Simulation summary

* SrCa2As2 (#164): r²SCAN net spin moment 0.00 μB/atom
* Ca2Pd3Ga (#166): r²SCAN net spin moment 0.00 μB/atom
* K3Mg2PbBi3 (#13): r²SCAN+rVV10 net spin moment 0.00 μB/atom
* Np3Ir3Ga8 (#44): r²SCAN net spin moment 0.00 μB/atom
* ScZrSi2 (#11): r²SCAN net spin moment 0.00 μB/atom
* V3CO3 (Pm-3m): GGA-PBE net spin moment 0.09 μB/atom
* MnTcO4 (#65): r²SCAN net spin moment 0.00 μB/atom
* MgZrN2 (#166): GGA-PBE net spin moment 0.00 μB/atom
* LiB2H7 (#43): GGA-PBE net spin moment 0.00 μB/atom
* rhombohedral sodium azide: HSE06 net spin moment 0.00 μB/atom
* K3ReO2(CN)4 (#2): r²SCAN net spin moment 0.00 μB/atom
* Ba5Mn3O12 (#166): r²SCAN+U net spin moment 0.00 μB/atom